{"formula": "2H-copper indium oxide", "sg": "P6_3/mmc", "xc": "HSE06 with spin–orbit coupling", "σ/τ at zero doping and T = 900 K [×10¹⁸ per Ω m s]": 0.00046}
{"formula": "vanadium(III) oxyfluoride", "sg": "P2_1", "xc": "r²SCAN+U and HSE06", "remark": "signs depend on the cell's orientation", "piezoelectric strain coefficient d34 [pC/N]": -11.4, "piezoelectric strain coefficient d36 [pC/N]": -1.0}
{"formula": "Na5Er4Si4O16F", "sg": "I-4", "xc": "hybrid DFT (HSE06)", "ε_∞": 2.87, "optical index n": 1.69, "birefringence δ": 0.012, "reflectivity below the band gap": 0.066, "electronic polarisability [Å³ per formula unit]": 32.3}
{"formula": "AuRhS2", "sg": "R-3m", "xc": "HSE06 with spin–orbit coupling", "intrinsic carrier density at 900 K [cm⁻³]": 1.6e+16}
{"formula": "Mg3PN", "sg": "P4/mbm", "xc": "r²SCAN with spin–orbit coupling", "900 K thermoelectric power (TEP) without doping [μV/K]": -443}
{"formula": "Sr2Cu3O4Cl2", "sg": "I4/mmm", "case": "T = 600 K", "xc": "DFT (r2SCAN)", "κ_lat (a axis) [W m-1 K-1]": 2.8, "lattice contribution to the b-axis thermal conductivity [W m-1 K-1]": 2.8, "phonon thermal conductivity parallel to c [W m-1 K-1]": 0.68}
{"formula": "KMgPO4·H2O", "sg": "Pmn2_1", "xc": "DFT (r2SCAN)", "ΔE_hull [meV/atom]": 0.0, "energy of cohesion [eV/atom]": 4.71, "calculated density [g/cm³]": 2.69}
{"formula": "perovskite CsCaH3", "sg": "Pm-3m", "xc": "DFT (r2SCAN)", "phonon free energy at 50 K [meV/atom]": 89, "phonon free energy at 100 K [meV/atom]": 86, "phonon free energy at 200 K [meV/atom]": 73, "phonon free energy at 298 K [meV/atom]": 55, "phonon free energy at 600 K [meV/atom]": -33, "phonon free energy at 1000 K [meV/atom]": -201}
{"formula": "CdZnO2", "sg": "Pmn21", "case": "holes", "xc": "HSE06 with spin–orbit coupling", "Seebeck coefficient (1e+18 cm⁻³ doping, 300 K) [μV/K]": 657, "Seebeck coefficient (1e+19 cm⁻³ doping, 300 K) [μV/K]": 460, "Seebeck coefficient (1e+20 cm⁻³ doping, 300 K) [μV/K]": 270, "Seebeck coefficient (1e+21 cm⁻³ doping, 300 K) [μV/K]": 108}
{"formula": "ordered W0.5Mo0.5Se2", "sg": "P-6m2", "xc": "r²SCAN+rVV10", "average linear thermal expansion coefficient at 300 K [ppm/K]": 7.6, "average linear CTE (300–1000 K) [ppm/K]": 7.9, "full-QHA average linear expansion coefficient α at 300 K [ppm/K]": 8.0, "Grüneisen parameter γ at 300 K": 0.45, "(∂P/∂T)_V at 300 K [MPa/K]": 0.82, "ΔV_ZP/V_static [% of volume]": 0.27}
{"formula": "BaSrAg2S2F2", "sg": "P4mm", "case": "electrons", "xc": "r²SCAN with spin–orbit coupling", "Seebeck coefficient (1e+18 cm⁻³ doping, 600 K) [μV/K]": -471, "Seebeck coefficient (1e+19 cm⁻³ doping, 600 K) [μV/K]": -276, "Seebeck coefficient (1e+20 cm⁻³ doping, 600 K) [μV/K]": -111}
{"formula": "In6WO12", "sg": "R-3", "case": "electron transport", "xc": "r²SCAN with spin–orbit coupling", "Seebeck coefficient (1e+18 cm⁻³ doping, 600 K) [μV/K]": -418, "Seebeck coefficient (1e+19 cm⁻³ doping, 600 K) [μV/K]": -226, "Seebeck coefficient (1e+20 cm⁻³ doping, 600 K) [μV/K]": -74}
{"formula": "ordered Sb2Se1.5S1.5", "sg": "Pmc2_1", "xc": "r²SCAN+rVV10", "average volume per atom [A^3/atom]": 25.9}
{"formula": "Ge2S5", "sg": "P-1", "xc": "r²SCAN+rVV10", "formation energy from the elements [eV/atom]": -0.28}
{"formula": "ordered CuBSe1.5S0.5", "sg": "C2", "xc": "DFT (r2SCAN)", "heat capacity per unit mass at constant volume and 298 K [J/(g K)]": 0.399}
{"formula": "Ge2Te2Se", "sg": "Cmc2_1", "xc": "r²SCAN+rVV10", "K_0 [GPa]": 42}
{"formula": "copper tungsten selenide", "sg": "P-42m", "xc": "HSE06 with spin–orbit coupling", "a-axis Seebeck coefficient α_a (undoped, T = 900 K) [μV/K]": 256, "thermopower S (undoped, c direction, 900 K) [μV/K]": -268}
{"formula": "BaSr2As2", "sg": "P-3m1", "case": "at 300 K", "xc": "r²SCAN+rVV10", "grain-interior phonon thermal conductivity parallel to a at 100 nm grain size [W m-1 K-1]": 1.6, "single-grain lattice thermal conductivity κ_l (b axis, 100 nm grain) [W m-1 K-1]": 1.6, "κ_L along c in a single 100 nm grain [W m-1 K-1]": 1.7}
{"formula": "HgCd2S3", "sg": "Cmc2_1", "xc": "r²SCAN with spin–orbit coupling", "remark": "The undoped crystal's own electrons and holes change the coefficient by 10 μV/K or more up to 10¹⁸ per cm³ at 900 K, and the second set's often at heavier doping and lower temperature too. Those values hang on the gap, and on giving electrons and holes the same relaxation time. r2SCAN usually makes a gap too narrow. HSE06 gives these bands a gap of 1.60 eV", "intrinsic carrier density at 600 K [cm⁻³]": 1.2e+15, "intrinsic carrier density at 900 K [cm⁻³]": 6.3e+16}
{"formula": "LaRhTeO6", "sg": "P-31c", "xc": "DFT (r2SCAN)", "remark": "without LO-TO splitting", "highest phonon wavenumber at q = 0 (without LO–TO splitting) [cm-1]": 700}
{"formula": "TlErSe2", "sg": "R-3m", "xc": "hybrid DFT (HSE06)", "900 K thermoelectric power (TEP) without doping [μV/K]": 379}
{"formula": "ScI3", "sg": "R-3", "xc": "r²SCAN and r²SCAN+rVV10", "ε_∞": 4.94, "ionic dielectric constant ε_ion": 3.43, "optical index n": 2.22, "birefringence δ": 0.197, "reflectivity below the band gap": 0.144, "electronic polarisability [Å³ per formula unit]": 20.5}
{"formula": "Ba3SiS5", "sg": "Pnma", "case": "electron transport", "xc": "HSE06 with spin–orbit coupling", "peak relaxation-time-normalized power factor at 300 K [×10¹⁰ W/(m K² s)]": 8.4, "peak relaxation-time-normalized power factor at 600 K [×10¹⁰ W/(m K² s)]": 18, "peak relaxation-time-normalized power factor at 900 K [×10¹⁰ W/(m K² s)]": 22}
{"formula": "HoB2C2", "sg": "P4/mbm", "xc": "DFT (r2SCAN)", "Δ_SC (no 4f moments) [meV]": 0.41, "spread in the superconducting gap Δ (no 4f moments) [%]": 29, "London penetration depth in the absence of 4f moments [nm]": 45, "superconducting coherence length without 4f magnetic moments [nm]": 270, "renormalized Sommerfeld coefficient γ_0(1 + λ_ep) [mJ/(K² mol of formula units)]": 3.0, "sum of the spin-up and spin-down DOS at the Fermi energy [per eV per atom]": 0.17}